First-principles data

DFT-HSE06 predicts that interstitial H near the interface of SiO2 on Si0.75Ge0.25(110) strained to Si (0.6 Å into the Si0.75Ge0.25 from interface 2, bonded to 1 O at charge +1, bonded to 1 Si at charge -1) (remark: one site in one model; a metastable level; this method missed its lab check; includes rebonding) has a vertical charge transition level above the Si0.75Ge0.25 VBM (charge 0 → -1) of 0.90 eV, an E_rel (q: 0 → -1, after the vertical transition) of 0.60 eV, a vertical charge transition level above the Si0.75Ge0.25 VBM (charge -1 → 0) of -0.12 eV, an E_rel (q: -1 → 0, after the vertical transition) of 0.42 eV and a 1D configuration coordinate offset ΔQ, charge states 0/-1 of 3.0 amu^½ Å.